Calculated properties

crystal, space group, case, method, remark, result
GaAs, F-43m, "carbon on an arsenic site at an antiphase domain boundary lying on (110), after shear displacement parallel to the boundary plane, starting from the ideal structure, defect charge q = -1", r2SCAN (VASP), not checked against measurements; the reference site may not be converged, "ΔE_seg (site adjacent to the fault plane, nearest position, negative = segregation favored) 0.116 eV; ΔE_seg (most favorable site near the fault, negative = segregation favored) -0.073 eV"
chlorinated α-Al2O3(0001) surface with 5.1 terminal Cl/nm² and 5.1 bridging OH/nm², -, "etch step *AlCl + HCl(g) → *AlCl-Cl + H (on 1 Cl) (HCl splitting its H-Cl bond), 1.37 nm² surface cell", r2SCAN+rVV10, charges from the smooth valence density, q_Bader(reacting O) at the TS -1.65 e; q_Bader(reacting Al) at the TS 2.47 e; q_Bader(reacting Cl) at the TS -0.59 e; q_Bader(reacting H) at the TS 0.42 e
single Mo adatom on Ru(0001) with 0.25 ML Pd substituted into the top layer, -, -, transition-state theory on RPBE with r2SCAN+rVV10's prefactor, not checked against measurements; the added element's arrangement is assumed, adatom hop rate per path along the easy diffusion direction at 25 °C 2.6e-13 s⁻¹; adatom hop rate per path along the easy diffusion direction at 100 °C 3e-08 s⁻¹; adatom hop rate per path along the easy diffusion direction at 250 °C 0.017 s⁻¹; adatom hop rate per path along the easy diffusion direction at 400 °C 27 s⁻¹
clean ruthenium (0001) versus OH-terminated amorphous SiO2 (4.1 OH/nm²), -, "initial uptake of MoCl5 with no inhibitor, at 10 Pa precursor", transition-state theory on rev-vdW-DF2//r2SCAN+rVV10 (no better than guessing on published processes), "this method missed its lab check on sticking probabilities; first steps on ideal surfaces, not a film's selectivity; one patch of a glass that a learned potential made; the slab has a lower form; this approach missed its lab check on selectivity; uptake on Ru(0001) may be too high; uptake on SiO2 may be too low", log10(R_Ru(0001)/R_SiO2) for uptake at 250 °C 2.0; log10(R_Ru(0001)/R_SiO2) for uptake at 400 °C 2.5; log10(R_Ru(0001)/R_SiO2) for uptake at 550 °C 2.8
the gas-phase dissociation MnH(CO)3⁻ → MnH(CO)2⁻ + CO, -, -, ωB97M-V//ωB97X-D3(BJ), not checked against measurements; spin-contaminated, reaction energy for dissociation at 0 K 0.96 eV
a-InGaZnO (In:Ga:Zn = 1:1:4), -, "Zn atom (bonded to 4 O; 2.55 Å from the defect) at interstitial H (charge +1; as a hydroxyl; nearest metals Zn at 2.3 Å, Ga at 2.5 Å, Zn at 2.5 Å, In at 2.6 Å and Zn at 2.9 Å)", r2SCAN meta-GGA, such values missed their lab check; a learned potential made the glass; includes a lasting rearrangement of the glass, ⁶⁷Zn quadrupolar coupling constant C_Q 23.0 MHz; asymmetry parameter of the nuclear quadrupole interaction 0.77
Ta3N5, Cmcm, "As on Ta's site, on the 8f site with 6 N neighbours at a mean 2.09 Å", r2SCAN with HSE06 band edges, a lower state may be missing; a further charge may be stable, lowest stable charge state -2 e
the aqueous cleavage of the Ge-Si bond of Ge(SiH3)3-SiH3 (a cluster model of SiGe) by water, -, "3 further explicit waters, in pure water, direct path with no adduct", PBE0-D3(BJ)/SMD//B3LYP-D4, this method missed its lab check, "Gibbs free energy of the reactant complex relative to the separated reactants at 25 °C 24.6 kJ mol⁻¹; Gibbs free energy of the transition state (Ge–O formation, Ge–Si cleavage and H transfer) relative to the separated reactants at 25 °C 214.1 kJ mol⁻¹; relative Gibbs energy of the post-reaction complex (25 °C, separated reactants as zero) 54.4 kJ mol⁻¹"
organosilicate glass (SiCOH) with 25% of its bridges as Si-CH2-Si (Si32C16O48H32 model), -, "reaction Si-C + HCl → Si-Cl + H-C of one molecule with one Si-C bond, attack at the Si of one SiO2C2 unit, 1.87 Å bond picked for low saddle-point energy, leaving C attached to 2 H and 2 Si at 109°, 110° and 111° to this bond", r2SCAN+rVV10, "barely checked against measurements; the glass is a bond-switching model; probably about 0.2 eV too low, to judge by coupled cluster on molecules", transition state energy E_TS (referenced to the free gas and pristine glass) 1.18 eV; reaction barrier measured from the molecule's most stable state beside the bond 1.70 eV
gas-phase dissociative electron attachment e⁻ + V(OMe) → V⁻ + OCH3, -, -, PBE0-D3(BJ)//ωB97X-D3(BJ), not checked against measurements, 0 K thermochemical threshold energy 3.33 eV
α-cristobalite SiO2(101) slab bearing 4.9 single silanols (≡Si-OH) per square nanometer of surface, -, "band of the Si-O stretch of OH bonded to Si (mixed with the motion of the slab's own bonds; the 3rd highest in wavenumber of 3 such; one mode per cell) at the reacting site after the step O-H* + Si(nPr)(OMe)3 → O-Si(nPr)(OMe)2* + MeOH, cell area 1.6 nm²", rev-vdW-DF2, the product may have lower forms, mean internuclear distance r of the bonds taking part in the stretch 1.645 Å
a free-standing (111) film of 8 cation layers cut from monoclinic (P21/c) Hf0.5Zr0.5O2, -, "Hf and Zr in alternate planes, with 4 H2O taken up on each face per 49 Å² cell", r2SCAN on r2SCAN+rVV10 geometries, not checked against measurements, energy with respect to the bulk monoclinic (P21/c) phase and isolated H2O at 0 K -37.1 meV per cation
CH3C(C)CH2* + O* → CH3C(C)CH* + OH* step on the (110) surface of Mo, -, -, rev-vdW-DF2, -, "TS C···H distance (bond cleavage) 1.51 Å; transition-state H–O distance for the bond being formed 1.20 Å; transition-state imaginary-mode wavenumber with immobile slab atoms, sign dropped 1299 cm-1; Q_ads^TS (Bader, net) -2.05 e; ZPE correction to E_a,fwd -0.10 eV"
a-InGaZnO (In:Ga:Zn = 4:2:3), -, "O atom (bonded to 1 In, 1 Ga and 2 Zn; 2.86 Å from the defect) at an O vacancy holding two H (charge 0; as two H on metals; the missing O was bonded to 3 In; nearest metals In at 2.0 Å, In at 2.2 Å, In at 2.3 Å, Ga at 3.0 Å and Zn at 3.1 Å)", LAK on r2SCAN geometries, such values missed their lab check; a learned potential made the glass, ¹⁷O C_Q 2.21 MHz
OsAl, Pm-3m, "chlorine interstitial defect, most favorable position, Cl surrounded by 2 Al and 4 Os atoms, with respect to Cl in gaseous Cl2", r2SCAN+rVV10 on rescaled r2SCAN geometries, not checked against measurements, solution energy E_sol excluding zero-point energy 5.82 eV; heat of solution with the ZPE correction calculated in r2SCAN 5.87 eV
gaseous MoBr2(CO)2⁺, -, "doublet, cation of: dibromodicarbonylmolybdenum", B2GP-PLYP-D3(BJ)//ωB97X-D3(BJ), -, electronic spin-state splitting E_quartet − E_doublet 0.51 eV
reaction W((CH3)3CN)2(N(CH3)2)2* → W((CH3)3CN)2(CH3NCH2)(N(CH3)2)* + H* on Si-terminated tetragonal WSi2(112), -, -, optB88-vdW//rev-vdW-DF2, this method puts whole depositions too far uphill, ΔE of reaction with adsorbates at infinite separation -0.36 eV
reaction Sc(CH3CH(CH2)CH3)I2* → Sc(CH3C(CH2)CH3)I2* + H* on Al3Sc(111), -, -, non-spin-polarized r2SCAN+rVV10//rev-vdW-DF2, the same calculation in rev-vdW-DF2 missed its lab check; these minima needn't be the lowest, "ΔE‡_fwd relative to the local minimum adjoining the TS on the reactant side 0.415 eV; reverse reaction barrier, E_b,rev, from the minimum reached by downhill relaxation from the TS to the product side 0.403 eV"
SiCl2F2(ads) → SiClF2(ads) + Cl(ads) on CoSi(100) with mixed Co/Si termination, -, -, harmonic transition-state theory on r2SCAN+rVV10//rev-vdW-DF2, the same calculation in rev-vdW-DF2 missed its lab check on barriers; DFT didn't follow the whole path; the slab's lower magnetic state isn't used, "log10(k_rev/s⁻¹) at 300 °C, per site at unit coverages -0.1; base-10 logarithm of the reactive sticking coefficient at 300 °C -1.8"
isolated neutral Pd–Os atom pair, -, "lowest electronic state found, relative to the separated-atom limit", scalar-relativistic Hartree-Fock, "not checked against measurements; lacks spin-orbit coupling, which matters here", pair interaction energy at an interatomic distance of 1.1 Å 153.2 eV; pair interaction energy at an interatomic distance of 1.2 Å 95.62 eV; pair interaction energy at an interatomic distance of 1.3 Å 60.46 eV; pair interaction energy at an interatomic distance of 1.4 Å 39.00 eV; pair interaction energy at an interatomic distance of 1.5 Å 25.51 eV; pair interaction energy at an interatomic distance of 1.6 Å 16.72 eV
La5Ni6In11, Cmmm, r2SCAN-optimized geometry with lattice parameters c < a < b, r2SCAN meta-GGA, -, Fermi velocity averaged over the Fermi surface 3.60 ×10⁵ m/s
Cu, Fm-3m, "Ag-N pair (Ag on Cu's site and interstitial N), 108-site supercell, 4.03 Å apart, sharing 1 host neighbour, N beside 6 Cu", RPBE on rescaled r2SCAN geometries, not checked against measurements, binding energy E_b (positive values indicate an attractive interaction) 0.012 eV
GaN, -, "substitutional barium on the gallium site, charge -1, defect conc. 1E20 cm-3, w/o free-carrier scattering", r2SCAN + T-matrix and Boltzmann transport, this method missed its lab check on dopants that give free carriers; the defect's scattering is probably a little low, mean phonon-defect scattering rate τ⁻¹ at a frequency of 1 THz 0.50 ns⁻¹; mean phonon-defect scattering rate τ⁻¹ at a frequency of 1.5 THz 4.9 ns⁻¹; mean phonon-defect scattering rate τ⁻¹ at a frequency of 2 THz 93 ns⁻¹; mean phonon-defect scattering rate τ⁻¹ at a frequency of 3 THz 86 ns⁻¹; mean phonon-defect scattering rate τ⁻¹ at a frequency of 4 THz 74 ns⁻¹; mean phonon-defect scattering rate τ⁻¹ at a frequency of 6 THz 63 ns⁻¹
N_O defect in a-In-Ga-O (In/Ga = 1/5), -, "on a threefold-coordinated O site with Ga (1.85, 1.86 Å) and In (2.18 Å) neighbors in the pristine host", HSE06 (relaxed in HSE06), "a learned potential made the glass; not checked against measurements, and a related check on crystals missed; the RPA puts such levels lower in energy; one site in one model", transition level ε(+/-) measured down from the CBM 0.65 eV